DFT results

With PET-OMat-S (machine-learned potential), we obtain for Ga2Al3SbAs4 [I-4m2] a heat of formation of -0.34 eV atom⁻¹.

Calculations on the scandium indium gallium nitride ScIn₂GaN₄ [No. 8] (on the lattice of AlIn2GaN4) with LDA yield a calculated smallest direct gap of 1.171 eV.

Calculations on the iron zirconium silicide Fe₂ZrSi₂ [No. 139] (-2.4% biaxial strain in the (001) plane) with GGA-PBEsol yield an a of 3.716 Å, a cell parameter along the c axis of 9.567 Å, a density of 6.514 g/cc, a mean distance to the closest neighbouring atom of 2.350 Å, a shortest Fe nearest-neighbour distance of 2.217 Å and a longest Fe bond length in the first coordination shell of 2.217 Å.

Calculations on cubic perovskite silver niobium oxide with mBJ yield a directional harmonic mean hole mass ⟨1/m_h*⟩⁻¹ of 1.496 mₑ.